Within r²SCAN, InAl6P7 (space group R3m) (+2% uniaxial strain along [11-20]) is found to have a mean electron effective mass of 0.35 m_e.

HfIn2Br2I4 (space group C2/m) was studied in r²SCAN, where its mean electron effective mass equals 1.09 m_e.

AuIF6 (space group Immm) was studied in r²SCAN (remark: doubtful), where its mean electron effective mass equals 0.56 m_e.

Within optB88-vdW, GaBa2O3Br (space group P4/nmm) (using the Ba2InO3Br cell parameters) is found to have a mean electron effective mass of 0.31 m_e.

Within LDA, C7H8O2Te (space group P-1) is found to have a mean electron effective mass of 2.20 m_e.

Within r²SCAN, Ge2CdS2Te (space group P-3m1) is found to have a mean electron effective mass of 0.17 m_e.

C28H16N2 (space group C2/c) (shear strain of +2.4% between the [010] and [001] directions) was studied in LDA (remark: doubtful), where its mean electron effective mass equals 4.32 m_e.

Within HLE17, C13H16Ru (space group P212121) (at 8 GPa) is found to have a mean electron effective mass of 4.79 m_e.

Cd6SnSe5Te2 (space group R3m) was studied in PBEsol (remark: doubtful: the gap is so narrow that the bands may be inverted), where its mean electron effective mass equals 0.08 m_e.

Within PBEsol, Sn6SiO8 (space group F-43m) is found to have a mean electron effective mass of 0.45 m_e.

Within rVV10, C6Cl4Se6Ru2 (space group C2/m) (P = 2 GPa) is found to have a mean electron effective mass of 0.76 m_e.

Within r²SCAN, Hg4CdMgS6 (space group Cm) (uniaxial [100] strain of -1.6%) is found to have a mean electron effective mass of 0.10 m_e.

Within mBEEF, LiSrTeF (space group P4/nmm) (remark: doubtful) is found to have a mean electron effective mass of 0.42 m_e.

Within mBJ, ZnBaO2 (space group P3121) is found to have a mean electron effective mass of 0.46 m_e.

Within N12, dimorphite (As4S3) (space group Pnma) is found to have a mean electron effective mass of 1.17 m_e.

Within r²SCAN, ZnHg2Mg2S5 (space group R3m) is found to have a mean electron effective mass of 0.16 m_e.

Within TASK, Al6P2AsSb3 (space group P3m1) (remark: doubtful) is found to have a mean electron effective mass of 0.38 m_e.

Nb2SrO6 (space group Pbcn) (using the CaNb2O6 cell parameters) was studied in r²SCAN, where its mean electron effective mass equals 2.67 m_e.

RbIn3I4 (space group Cmmm) was studied in PBEsol (remark: doubtful), where its mean electron effective mass equals 0.28 m_e.

Within r²SCAN+D3(BJ), C10H8As3O6Nb (space group C2) is found to have a mean electron effective mass of 1.03 m_e.

B2PAs (space group I-42d) (uniaxial [001] strain of -0.8%) was studied in HSE06, where its mean electron effective mass equals 0.29 m_e.

ZnSe (space group R3m) was studied in HSE06, where its mean electron effective mass equals 0.13 m_e. As measured, ZnSe (zincblende, F-43m) has an electron mass of 0.17 m_e (300 K, density-of-states).

In3LuC3 (space group P63/mmc) was studied in PBEsol (remark: doubtful: the gap is so narrow that the bands may be inverted), where its mean electron effective mass equals 0.06 m_e.

Within LAK, post-aragonite BaCO3 (remark: doubtful) is found to have a mean electron effective mass of 1.61 m_e.